Calculated properties

amorphous In-Ga-Zn-O (In:Ga:Zn = 2:3:1), Zn atom (bonded to 4 O; 3.60 Å from the defect) at an O vacancy (charge 0; the missing O was bonded to 3 In; nearest metals In at 1.8 Å, In at 2.0 Å, In at 2.5 Å, Zn at 3.4 Å and Ga at 3.5 Å) by HSE06 on r²SCAN geometries (remark: such values missed their lab check; a learned potential made the glass) => nuclear quadrupole coupling constant C_Q of ⁶⁷Zn 17.7 MHz
amorphous SiO2 with an amorphous Al2O3 overlayer, Al atom (bonded to 4 O at 1.71 to 1.86 Å; 2.8 Å from the defect's centre; 0.7 Å into the amorphous Al2O3 from the interface) at an O vacancy (charge +2; 0.5 Å into the amorphous Al2O3 from the interface) in a stack by PBEsol ΔSCF on HSE06 geometries (remark: atoms' shifts narrowly missed their lab check; one small model of the interface; includes a wider rearrangement of the stack; the frozen core made Al's shifts 12% off in test molecules) => Al 2p CLS vs. mean BE inside defect-free a-Al2O3 1.26 eV, ΔE_init(Al 2p) relative to the mean binding energy inside defect-free a-Al2O3 1.10 eV, Al 2p final-state shift, referenced to the mean peak position in the interior of the pristine amorphous Al2O3 0.16 eV
zinc-blende InP (No. 216), N_P–H_i complex, charge 0, spin 1/2, about C3v symmetry, nucleus: N with 1 H at 1.03 Å and 3 In at 2.23 Å, part of the defect, 3.35 Å from the atom with the most spin by r²SCAN on HSE06 geometries (remark: in a test radical the isotropic part was over 25% off the all-electron value) => ¹⁴N isotropic hyperfine coupling constant 54.4 MHz, ¹⁴N anisotropic hyperfine constant b (A∥ = a + 2b) 3.46 MHz
a-Hf0.5Zr0.5O2/a-SiO2 interface with a nearby oxygen vacancy, 0.3 Å into the amorphous Hf0.5Zr0.5O2 from interface 1, total charge 0, reaction: the O vacancy + H2 → 2 H on its cations by HISS (remark: one path at one site in one model; the H2 is bound to the site; the reactants have a lower arrangement; not checked against measurements) => forward barrier height 0.18 eV, energy of the final state relative to the initial state -1.30 eV
indium interstitial in amorphous Ta4N5, relaxed from the largest voids, mean over sites by r²SCAN (remark: this method missed its lab check; a learned potential made the glass; other atoms move most in some hops; single hops understate the barrier to diffusion) => smallest single-jump activation barrier 1.71 eV
monolayer PbGeSSe in the SnS structure (Ge, Se above, Pb, S below), in a form that is relaxed from a start with the two planes slid opposite ways, and the metals close together between the chalcogens, on the polar form's lattice by r²SCAN (remark: not checked against measurements) => total energy minus that of the polar form 332.07 meV per 4-atom cell
amorphous Ga-Zn oxide (Ga:Zn = 1:1), Zn atom (neighbours O at 1.93, 1.99 and 2.06 Å; nearest metal Ga at 2.86 Å; 2.28 Å from the defect) with the most spin in its sphere at an O vacancy holding one H (charge 0; as H on metal; the missing O was bonded to 2 Ga and 1 Zn; nearest metals Ga at 1.7 Å, Ga at 1.9 Å, Zn at 2.3 Å, Zn at 3.0 Å and Zn at 3.3 Å) by LAK on r²SCAN geometries (remark: not checked against measurements; a learned potential made the glass; it may ionize in a larger cell; the isotropic part lacks core polarization; this form is never the stable one in HSE06) => isotropic part of the ⁶⁷Zn hyperfine interaction 354 MHz, principal value of A(⁶⁷Zn) with the smallest magnitude 342 MHz, principal ⁶⁷Zn HFCC (middle in magnitude) 344 MHz, largest-magnitude ⁶⁷Zn A-tensor principal component 375 MHz
alpha-quartz GeO2 (P3121), K migration by the interstitial mechanism, path: the lowest for long-range travel along one line, charge +1 by PBEsol (remark: not checked against measurements) => lowest principal component of the activation elastic dipole tensor, transition state minus the orientation average of the ground state (positive if the crystal expands) -5.6 eV, middle eigenvalue of ΔP = P_saddle − ⟨P_ground state⟩, with ⟨ ⟩ the average over orientations (positive for lattice expansion) 1.0 eV, maximum eigenvalue of the elastic dipole difference P_saddle − ⟨P_gs⟩, with ⟨ ⟩ the average over orientations (positive = expansive) 5.6 eV
elementary step RhCl(PF3)2* + Si* ⟶ Rh(PF3)2* + SiCl* on Si-precovered Rh(211) at 4.5 Si per nm², 1.78 nm² cell by harmonic transition-state theory on rev-vdW-DF2 (remark: this method missed its lab check on clean surfaces' barriers; a bond is so stretched that an adsorbate may be little more than its pieces; it may split as it lands; may be too fast, as any rise to the separated fragments isn't counted) => log10 of the forward rate constant in s⁻¹ at 200 °C, per site at unit coverages 4.7, log10 of the forward rate constant in s⁻¹ at 300 °C, per site at unit coverages 6.1, log10 of the forward rate constant in s⁻¹ at 400 °C, per site at unit coverages 7.1
initially bare amorphous Al2O3, after adsorbing 7.2 HCl per nm², 1.11 nm² cell by r²SCAN+rVV10 (remark: a rebuilt layer, which a real surface needn't reach; from a provisional projection; one patch of a glass that a learned potential made) => mean ICOHP of the intact Al–O back bonds after modification, for surface Al bonded to 1 added Cl -5.86 eV
zircon (O4SiZr), Pb_Zr, with the pure elements as reservoirs by r²SCAN with HSE06 band edges (remark: not checked against measurements) => defect formation energy at mid-gap 9.27 eV, thermodynamically stable charge state at E_F = E_VBM + E_g/2 0.00 e
elementary step Co(PF3)3* + * → Co(PF3)2* + PF3* on Co(0001) by rev-vdW-DF2 (remark: this method missed its lab check; a bond is so stretched that an adsorbate may be little more than its pieces; a ligand is bound by another atom than usual) => intrinsic activation energy of the surface step, from the adsorbed reactant 0.36 eV
gallium zinc oxide (amorphous, 2 Ga per 1 Zn), O atom (bonded to 1 Ga and 2 Zn; 3.19 Å from the defect) at an O vacancy holding one H (charge -1; as H on metal; the missing O was bonded to 2 Ga and 1 Zn; nearest metals Ga at 1.8 Å, Ga at 1.9 Å, Ga at 3.1 Å, Ga at 3.1 Å and Zn at 3.3 Å) by r²SCAN (remark: not checked against measurements; a learned potential made the glass; metals trap two of the electrons; without the cell's charged background, about 0.2 eV higher per unit of positive charge; with the core hole its sign may differ) => initial-state O 1s core-level binding energy shift relative to the O average in the defect-free film -0.70 eV, initial-state O 1s core-level shift (CLS) from the same atom's binding energy in the pristine structure 0.27 eV
tetragonal SrTiO3 (I4/mcm), Os on Ti's site, charge +1, spin 3/2, about C1 symmetry, nucleus: O with 2 Ti at 1.88 to 2.03 Å and 2 Sr at 2.68 to 2.70 Å, 4.27 Å from the atom with the most spin, mean of 2 alike by r²SCAN on HSE06 geometries (remark: some of the distortion may be the host's own; in a test radical the isotropic part was over 25% off the all-electron value) => isotropic part of the ¹⁷O hyperfine tensor -0.46 MHz, electron–nuclear dipolar coupling constant T for ¹⁷O (A∥ = A_iso + 2T) -0.45 MHz
reaction Co(iPr-dad)2(g) + 2 SiH3N(CH3)2(g) → CoSi2(s) + 2 CH3NCH2(g) + 2 CH3CCH(g) + 3 C2H4(g) + 4 HCN(g) + 8 H2(g), iPr-dad: 1,4-diisopropyl-1,4-diazabutadiene by RPBE//rev-vdW-DF2 (remark: this method missed its lab check, putting depositions too far uphill) => E_elec(products) − E_elec(reactants) 11.52 eV, reaction free energy at 200 °C with each gas at 1 bar -1.77 eV, reaction free energy at 300 °C with each gas at 1 bar -4.10 eV, reaction free energy at 400 °C with each gas at 1 bar -6.44 eV
zinc blende Al0.75Sc0.25N with Si on 4.17% of the cation sites and C on 4.17% of the anion sites, stress-free, one quasi-random Al34Sc12Si2C2N46 cell by HSE06 on r²SCAN+rVV10 geometries (remark: not checked against measurements) => relative energy with respect to the wurtzite phase 98.9 meV per formula unit
3C-CSi, Zn_Si, net spin 3 μB at charge +1 and 2 μB at charge 0 by DD-r²SCAN => mass-weighted structural difference ΔQ = (Σ m_i ΔR_i²)^½ between charge states +1 and 0 1.02 amu^½ Å, largest single-atom relaxation between charge states +1 and 0 0.10 Å
bare Pt(111) substrate, ordered monolayer of the phosphonic acid C11H25O3P (R-PO(OH)2 → RPO3H* + ½ H2, R = undecyl), 4.28 molecules per nm², 2 per cell by BEEF-vdW on rev-vdW-DF2 geometries (remark: not checked against measurements) => energy change per molecule on reaction of the gas with the uncoated surface (negative if energy is released) -1.04 eV, Φ_bare 5.92 eV
H-decorated C_Si near the (001) Si–HfO2 interface, 3.2 Å into the Si from interface 1, the upper (001) face of Si against HfO2 by r²SCAN (remark: one site in one model; one charge is only metastable; the passivant doesn't stay bonded at the defect; its depth differs with its charge; the same calculation in HSE06 missed its lab check) => defect level (+1/0) above E_V of silicon 1.12 eV, defect level (+1/-1) above E_V of silicon 0.78 eV
wurtzite GaN, In_Ga–V_Ga complex, net spin 1 μB at charge -2 and 0 μB at charge -3 by HSE06 (remark: from an extrapolated curve; such barriers missed their lab check, and real ones can be far lower) => classical hole-capture energy barrier from the crossing of the configuration-coordinate curves, initial charge -3 2.15 eV
amorphous In-Zn oxide (In:Zn = 2:1), O atom (bonded to 4 Zn; 3.96 Å from the defect) at interstitial H (charge +1; as a hydroxyl; nearest metals Zn at 2.4 Å, In at 2.6 Å, In at 2.7 Å, In at 2.7 Å and Zn at 3.0 Å) by r²SCAN (remark: such values missed their lab check; a learned potential made the glass; includes a lasting rearrangement of the glass) => oxygen-17 quadrupolar coupling C_Q 3.27 MHz, quadrupolar asymmetry 0.26
HI adsorbed on Ru(0001) precovered with 0.6 cymene per nm², 1.59 nm² cell, cymene: p-cymene by rev-vdW-DF2 (remark: this method missed its lab check on clean surfaces; an adsorbed state may be short-lived) => adsorption energy ΔE_ads (exothermic negative) -0.83 eV
LiRh3 (Imm2), averaged over orientations, single crystal with fully diffuse surfaces by PBEsol + a Boltzmann size-effect model (remark: not checked against measurements; its bulk resistivity comes from a calculation that missed its lab check) => film resistivity ρ at t = 5 nm, T = 295 K 20.3 micro-ohm cm, film resistivity ρ at t = 10 nm, T = 295 K 16.5 micro-ohm cm, film resistivity ρ at t = 20 nm, T = 295 K 14.5 micro-ohm cm, film resistivity ρ at t = 50 nm, T = 295 K 13.4 micro-ohm cm
gallium aluminum phosphide (Ga3AlP4) (No. 215), Rh_Ga, an ordered alloy by HSE06 (remark: less sure for a partly filled d or f shell; a charge may not be stable; a lower state may be missing) => E(+/2+) - E_VBM 0.04 eV, E_CBM - E(+/2+) 2.25 eV